CaSnO3 (space group Pnma), (100) surface, 8.5 Å film by LDA → electron affinity 5.13 eV
mercury bismuth arsenide (HgBiAs) (space group P3m1, trigonal), (11-20) surface, 8.2 Å film by r2SCAN → electron affinity 3.65 eV
CaIrO3-type NaCoF$_{3}$, (110) surface, 8.5 Å film by r²SCAN+rVV10 → electron affinity 3.61 eV
rubidium strontium tin telluride (Rb$_{2}$SrSnTe$_{4}$) (space group I-42m, tetragonal), (001) surface, 19.9 Å film by SCAN+rVV10 → electron affinity 4.09 eV
Ca$_{2}$SiO$_{4}$ (space group C2/c, monoclinic), (001) surface, 8.9 Å film by HSE06 → electron affinity 2.08 eV
CsTbS2 (space group R-3m), (11-20) surface, 6.1 Å film by PBEsol → electron affinity 3.07 eV
strontium arsenide (Sr$_{3}$As$_{2}$) (space group Immm, orthorhombic), (010) surface, 11.9 Å film by HISS+SOC → electron affinity 2.55 eV
magnesium tungsten oxide (Mg$_{3}$WO$_{6}$) (space group P2$_{1}$/c, monoclinic), (001) surface, 11.3 Å film by r2SCAN → electron affinity 2.61 eV
LiTlSe2 (space group I-42d), (110) surface, 8.4 Å film by WC → electron affinity 4.60 eV
strontium calcium zinc phosphide (SrCaZnP$_{2}$) (space group Cmc2$_{1}$, orthorhombic), (010) surface, 8.0 Å film by HSE03 → electron affinity 1.70 eV
calcium vanadium oxide (CaV$_{3}$O$_{8}$) (space group C2/m, monoclinic), (110) surface, 14.0 Å film by r²SCAN+rVV10 → electron affinity 4.76 eV
Al$_{2}$Ge$_{2}$O$_{7}$ (space group P2$_{1}$/c, monoclinic), (010) surface, 4.8 Å film by TASK → electron affinity 2.87 eV
bismuth aluminum oxide (BiAlO$_{3}$) (space group Pnma, orthorhombic), (100) surface, 10.8 Å film by BEEF-vdW → electron affinity 3.39 eV
Pb$_{4}$O$_{2}$SBr$_{2}$ (space group C2/m, monoclinic), (010) surface, 4.1 Å film by HISS → electron affinity 2.56 eV
vanadium aluminum oxide (VAlO$_{3}$) (space group P2$_{1}$/m, monoclinic), (100) surface, 9.8 Å film by r2SCAN (remark: not the ground state) → electron affinity 4.10 eV
Mo₂SSeTe₂, two-dimensional structure by LDA (remark: doubtful) → electron affinity 4.09 eV
cesium oxide (CsO$_{3}$) (space group P2$_{1}$/c, monoclinic), (001) surface, 7.7 Å film by PBEsol (remark: doubtful: the cells may differ in a second way, such as a distortion that only some of them made, so their differences needn't come from the stated change) → electron affinity 3.30 eV
cesium tin antimonide (CsSnSb) (space group P6$_{3}$mc, hexagonal), (11-20) surface, 9.0 Å film by PBEsol → electron affinity 2.96 eV
silver mercury aluminum selenide (AgHg$_{2}$AlSe$_{4}$) (space group I-42m, tetragonal), (100) surface, 15.0 Å film by r2SCAN → electron affinity 5.12 eV
ordered InP$_{0.2}$As$_{0.8}$ (space group Imm2, orthorhombic), (100) surface, 6.4 Å film by WC → electron affinity 4.43 eV
α-Sn, (311) surface, 7.9 Å film, hydrogen-capped by PBEsol+D3(BJ) → electron affinity 3.94 eV
ordered Cd$_{0.8}$Hg$_{0.2}$Se (space group I-4m2, tetragonal), (100) surface, 4.3 Å film by LDA → electron affinity 3.94 eV
InGaSSe$_{2}$ (space group R3m, rhombohedral), sheet, 1 layer by PBEsol+D3(BJ) (remark: doubtful) → electron affinity 4.25 eV
Pb$_{4}$SnS$_{3}$Se$_{2}$ (space group Cm, monoclinic), (010) surface, 4.2 Å film by HSE06 → electron affinity 2.98 eV
Cs2GeCl5Br (space group I4mm), (100) surface, 14.7 Å film by PBEsol → electron affinity 4.89 eV
vacancy-ordered double perovskite Rb$_{2}$PdBr$_{6}$ (space group Fm-3m, cubic), (110) surface, 7.3 Å film by PBEsol → electron affinity 5.50 eV
Ba4PI5 (space group C2/m), (100) surface, 10.1 Å film by PBEsol → electron affinity 2.99 eV
YSI (space group Pmmn, orthorhombic), sheet, 1 layer by r²SCAN+D3(BJ)-ATM+SOC → electron affinity 3.66 eV
CaInClBr2 (space group Cmcm), (110) surface, 12.2 Å film by HSE06 → electron affinity 2.63 eV
lithium oxide (Li$_{2}$O) (space group P4$_{2}$/mnm, tetragonal), (001) surface, 12.2 Å film by HISS → electron affinity 1.23 eV
K$_{2}$MoO$_{2}$S$_{2}$ (space group C2/c, monoclinic), (001) surface, 12.3 Å film by WC → electron affinity 3.37 eV
strontium zinc oxide (SrZnO$_{2}$) (space group R-3m, rhombohedral), (11-20) surface, 3.8 Å film by r2SCAN → electron affinity 2.03 eV